{"formula": "MoTaSi2C4", "sg": "P3m1", "case": "antimony on the tantalum site (SbTa), substitution level 1/4", "xc": "r²SCAN", "density of states within about 0.4 eV of the Fermi energy [states/eV per atom]": 0.328}
{"formula": "GaIn2AlMg10Ca2", "sg": "C2", "xc": "HISS", "remark": "doubtful", "density of states within about 0.4 eV of the Fermi energy [states/eV per atom]": 0.260}
{"formula": "Rb4PtAs2", "sg": "C2/m", "xc": "r²SCAN", "density of states within about 0.4 eV of the Fermi energy [states/eV per atom]": 0.695}
{"formula": "CoAg2Al2", "sg": "I4mm", "case": "In substituting for Al (12-fold site), 1 in 10", "xc": "r2SCAN+rVV10", "density of states within about 0.4 eV of the Fermi energy [states/eV per atom]": 0.373, "spin polarisation near the Fermi level [%]": -20.09, "total spin moment per cell [μB]": 5.606, "largest on-site spin moment [μB]": 1.272}